Al2InGaO6 [R3], pressurized to 4 GPa / LAK (remark: doubtful: the cell isn't fully relaxed) / calculated band gap: 4.23 eV
spinel Ti$_{2}$MgO$_{4}$, (001) biaxial strain, ε = +1% / PBEsol / magnetic moment: 0.05 μB per atom
CsCl-type CsBr [Pm-3m] / PET-MAD-S 1.6 (machine-learned potential) / volume: 40.4 Å³ per atom
Sc4CN3 [Pm-3m] / PET-MAD-S 1.6 (machine-learned potential) / lowest optical phonon at the zone centre (negative if imaginary): 245.9 cm⁻¹
ordered LiCl$_{0.5}$I$_{0.5}$ [Amm2, #38], keeping the In$_{2}$ClI lattice / rev-vdW-DF2 (remark: doubtful) / hole mass (harmonic mean over directions): 1.454 m_e
Mo$_{3}$C$_{2}$ [P6$_{3}$/mmc, #194] / LDA (remark: doubtful: it includes the strain energy of another functional's geometry) / formation energy: 0.12 eV per atom; vs measured: Mo3C2 (phase not stated): formation enthalpy -64 kJ/mol
WC-type NbN, strained +3.6% in shear between [1$\bar{1}$00] and [11$\bar{2}$0] / PBEsol / density of states within about 0.2 eV of the Fermi level: 0.112 states/eV per atom / energy relative to the unstrained cell: 8.242 meV/atom / shear stress: 6.933 GPa
IrTaO$_{4}$ [P2$_{1}$/c, #14], pressurized to 5 GPa / PBEsol (remark: doubtful: the gap is so narrow that the bands may be inverted) / hole mass (harmonic mean over directions): 0.980 m_e
AlBiTiScO$_{6}$ [R3, #146], (0001) biaxial strain, ε = -0.8% / PBEsol (remark: doubtful: the cells may differ in a second way, such as a distortion that only some of them made, so their differences needn't come from the stated change) / density of states within about 0.2 eV of the Fermi level: 0.425 states/eV per atom / spin polarisation near the Fermi level: 37.61 % / largest spin moment on one atom: 0.185 μB / energy relative to the unstrained cell: 3.095 meV/atom / mean in-plane stress, positive in tension: 1.198 GPa
ordered Mo$_{0.25}$W$_{0.75}$ [Fm$\bar{3}$m, #225], (001) biaxial strain, ε = +1% / optB88-vdW (remark: doubtful: the k-mesh, or the interpolation on it, may be too coarse) / density of states within about 0.2 eV of the Fermi level: 0.517 states/eV per atom / mean Fermi velocity: 5.067 10⁵ m/s
Al$_{2}$Ga$_{2}$InP$_{5}$ [Cm, #8], keeping the InGa$_{2}$Al$_{2}$As$_{5}$ lattice / PBEsol+D3(BJ) / calculated band gap: 1.09 eV
ordered In$_{0.5}$Ga$_{0.5}$Sb [P3m1, #156] / PET-OMAD-S+D3(BJ) (machine-learned potential) / volume: 30.4 Å³ per atom
RhTe$_{2}$ [P$\bar{3}$m1, #164], keeping the NiTe$_{2}$ lattice / vdW-DF2 / density of states within about 0.2 eV of the Fermi level: 0.674 states/eV per atom / mean Fermi velocity: 4.998 10⁵ m/s
Zn$_{2}$Ba [Imma, #74], (001) biaxial strain, ε = -3% / LDA / calculated band gap: 0.00 eV
C14 ZrMn2 [P63/mmc] / PBEsol / density of states within about 0.4 eV of the Fermi level: 1.272 states/eV per atom / spin polarisation near the Fermi level: 13.64 % / largest spin moment on one atom: 0.866 μB
InAl$_{2}$N$_{3}$ [Cmc2$_{1}$, #36], (001) biaxial strain, ε = +3% / PBE / lowest optical phonon at the zone centre (negative if imaginary): 125.8 cm⁻¹